Calculated properties

At the HSE level, At₂Br (C2, monoclinic) shows a calculated band gap of 1.49 eV.

According to HSE, Ba₂GeS₄ (Ama2, orthorhombic) has a calculated band gap of 3.69 eV.

At the r²SCAN level, GaPt₆La₂ (C2/m, monoclinic) shows a calculated band gap of 0.00 eV.

At the r2SCAN+U level, Sr2CuRh3O8 (Cm) shows a calculated band gap of 0.23 eV.

At the r²SCAN level, La4AgGaO (Cmcm) shows a calculated band gap of 0.00 eV.

At the HSE level, CeCs₄F₇ (C2/m, monoclinic) shows a calculated band gap of 3.64 eV.

According to HSE, EuSiF₆ (R3̄m, rhombohedral) has a calculated band gap of 4.66 eV.

At the r²SCAN level, Rh₄Mn₃Sb (I4/mmm, tetragonal) shows a calculated band gap of 0.00 eV.